When Fe2TiGa in Fm-3m is calculated with revTPSS, the mass density is 7.99 g/cm³ and the DOS at EF is 0.90 per eV per atom.
When MnNi5As in P4/mmm, #123 is calculated with r2SCAN, the mass density is 8.35 g/cm³, the ΔE vs. competing phases is 45 meV/atom, the cohesive energy (E_coh) is 4.37 eV atom⁻¹ and the DOS at EF is 0.67 per eV per atom.
We ran r2SCAN on Rb3Mn2Br7 in I4/mmm, #139 and found that its mass density is 3.89 g/cm³, its ΔE vs. competing phases is 8 meV/atom and its cohesive energy (E_coh) is 3.14 eV atom⁻¹.
We ran r2SCAN+rVV10 on La2AuP2O in C2/m, #12 and found that its mass density is 7.32 g/cm³, its ΔE vs. competing phases is -58 meV/atom, its cohesive energy (E_coh) is 5.67 eV atom⁻¹ and its DOS at EF is 0.03 per eV per atom.
We ran r2SCAN on CdI2-type YbI2 and found that its mass density is 5.66 g/cm³, its ΔE vs. competing phases is -124 meV/atom and its cohesive energy (E_coh) is 3.27 eV atom⁻¹. As measured, it has a density of 5.8 g/cm³ (hexagonal).
We ran r2SCAN on Y2GeS in R-3m and found that its mass density is 4.97 g/cm³, its ΔE vs. competing phases is 36 meV/atom, its cohesive energy (E_coh) is 5.46 eV atom⁻¹ and its DOS at EF is 0.17 per eV per atom.
When MgCr2Se4 in C2/m, #12 is calculated with r2SCAN, the mass density is 5.05 g/cm³, the ΔE vs. competing phases is 15 meV/atom and the cohesive energy (E_coh) is 3.71 eV atom⁻¹.
When Sc3Mg4Al in Immm, #71 is calculated with r2SCAN, the mass density is 2.45 g/cm³, the ΔE vs. competing phases is 29 meV/atom, the cohesive energy (E_coh) is 2.95 eV atom⁻¹ and the DOS at EF is 0.68 per eV per atom.
We ran r2SCAN on spinel MgRh2O4 in Fd-3m and found that its mass density is 6.26 g/cm³, its ΔE vs. competing phases is -7 meV/atom and its cohesive energy (E_coh) is 4.91 eV atom⁻¹.
When Cs2Hf3Se6 in C2/m is calculated with r2SCAN+rVV10, the mass density is 6.61 g/cm³, the ΔE vs. competing phases is 6 meV/atom, the cohesive energy (E_coh) is 5.00 eV atom⁻¹ and the DOS at EF is 0.34 per eV per atom.
We ran r2SCAN on TaRh2 in Pnma, #62 (spin polarization neglected) and found that its mass density is 14.17 g/cm³, its cohesive energy (E_coh) is 6.90 eV atom⁻¹ and its DOS at EF is 0.424 per eV per atom.
When Zr4N in Cmce, #64 is calculated with r2SCAN, the mass density is 6.44 g/cm³, the ΔE vs. competing phases is -2 meV/atom, the cohesive energy (E_coh) is 6.33 eV atom⁻¹ and the DOS at EF is 0.56 per eV per atom.
When NaAuO2 in Cmcm is calculated with r2SCAN+rVV10, the mass density is 7.38 g/cm³, the ΔE vs. competing phases is 63 meV/atom and the cohesive energy (E_coh) is 3.52 eV atom⁻¹.
We ran r2SCAN on Zn2TeO5 in C2/c and found that its mass density is 6.29 g/cm³, its ΔE vs. competing phases is 20 meV/atom and its cohesive energy (E_coh) is 3.80 eV atom⁻¹.
When Sc4PtTe in Pnma is calculated with r2SCAN, the mass density is 6.36 g/cm³, the ΔE vs. competing phases is 10 meV/atom, the cohesive energy (E_coh) is 4.99 eV atom⁻¹ and the DOS at EF is 0.74 per eV per atom.
When Sn2TeS2 in Ama2, #40 is calculated with r2SCAN+rVV10, the mass density is 5.09 g/cm³, the ΔE vs. competing phases is 151 meV/atom, the cohesive energy (E_coh) is 3.39 eV atom⁻¹ and the DOS at EF is 0.34 per eV per atom.